{"formula": "Al₃As₂P", "sg": "Imm2", "case": "uniaxial strain ∥ [010]: -1.5%", "xc": "DFT (LDA)", "computed band gap [eV]": 1.25}
{"formula": "Hg₄S₇SeZn₄", "sg": "P3m1", "case": "uniaxial strain ∥ [0001]: -4.5%", "xc": "DFT-HSE06", "computed band gap [eV]": 1.22}
{"formula": "AgCoO2", "sg": "R-3m", "case": "+1.5% shear strain between [0001] and [11-20]", "xc": "DFT-HSE06", "remark": "doubtful: the step to a band edge, which was taken from another method's bands, may not hold here", "computed band gap [eV]": 2.72}
{"formula": "W3Ru3P2", "sg": "Pm", "xc": "DFT-PBE", "computed band gap [eV]": 0.00}
{"formula": "AlGaInP₃", "sg": "Imm2", "case": "ε_biax = +3% in the (001) plane", "xc": "DFT-PBE", "computed band gap [eV]": 1.28}
{"formula": "Co5Ni2SiGe3", "sg": "P-6m2", "xc": "DFT-PBE", "computed band gap [eV]": 0.00}
{"formula": "BiNbO₈Si₂", "sg": "I-4m2", "case": "+2.25% axial strain along [001] at fixed cross-section", "xc": "DFT-HSE06", "computed band gap [eV]": 1.99}
{"formula": "H₂O₆TeZr", "sg": "R-3", "case": "under 16 GPa", "xc": "GW (G0W0@PBE)", "computed band gap [eV]": 5.04}
{"formula": "Al₄MgO₈Zn", "sg": "F-43m", "case": "ε_biax = +3.6% in the (001) plane", "xc": "TPSS", "computed band gap [eV]": 4.07}
{"formula": "HgMn₄Pb", "sg": "P-6m2", "case": "ε_biax = +2.4% in the (10-10) plane", "xc": "revTPSS", "computed band gap [eV]": 0.00}
{"formula": "AlB₃N₃P", "sg": "Pmm2", "case": "under 4.5 GPa", "xc": "HSE06@PBE", "computed band gap [eV]": 1.85}
{"formula": "BaMgS₂", "sg": "R-3m", "xc": "GW (G0W0@PBE)", "computed band gap [eV]": 3.18}